DFT results

With r²SCAN, we obtain for fcc Rh Σ7 (321)[-111] symmetrical tilt boundary containing W (one solute atom per 0.81 nm²) (remark: this method missed its lab check) a minimum segregation energy over all sites, relative to a substitutional site in bulk Rh (negative if bound) of -0.01 eV. Calculations on nickel segregated at the Rh(111)∥TiN(001) coincidence interface (one solute atom per 1.00 nm², matched at 16:11 surface cells, rotated by 4.3°, TiN strained by 2.4% and -0.8%) with RPBE (remark: not checked against measurements; an idealized interface, with no sites tried inside the TiN) yield a minimum segregation energy over all sites, relative to a substitutional site in bulk Rh (negative if bound) of -0.16 eV. Calculations on W at the coincidence interface of Rh(111) with two sheets of graphene (one solute atom per 0.81 nm², matched at 13:16 surface cells, rotated by 13.9°, graphene strained by -1.6% and -1.6%) with r²SCAN+rVV10 (remark: not checked against measurements; an idealized interface, with no sites tried inside the graphene) yield a minimum segregation energy over all sites, relative to a substitutional site in bulk Rh (negative if bound) of -0.42 eV. Calculations on In at the coincidence interface of Rh(111) with Al-terminated α-Al2O3(0001) (substituting on the most compressed Rh site, one solute atom per 0.75 nm², matched at 3:1 surface cells, rotated by 30°, Al2O3 strained by -2.2% and -2.2%) with r²SCAN (remark: not checked against measurements; an idealized interface, with no sites tried inside the Al2O3; the cell's two interfaces act on each other across the thin layer; a lower structure may exist; a lower, rearranged form isn't counted; the host has moments that may be an artifact) yield an energy change on moving the solute from a substitutional site in bulk Rh to the segregation site of -0.19 eV. With r²SCAN, we obtain for the Rh(111)/Si-terminated 3C-SiC(111) coincidence interface containing Zr (substituting on the most compressed Rh site, one solute atom per 0.75 nm², matched at 4:3 surface cells, rotated by 30°, SiC strained by 0.7% and 0.7%) (remark: not checked against measurements; an idealized interface, with no sites tried inside the SiC) an energy change on moving the solute from a substitutional site in bulk Rh to the segregation site of -0.13 eV. Calculations on Ru at the coincidence interface of Rh(111) with Ti(0001) (one solute atom per 1.00 nm², matched at 16:13 surface cells, rotated by 13.9°, Ti strained by 1.6% and 1.6%) with r²SCAN (remark: not checked against measurements; an idealized interface, with no sites tried inside the Ti; a lower structure may exist) yield a minimum segregation energy over all sites, relative to a substitutional site in bulk Rh (negative if bound) of 0.12 eV.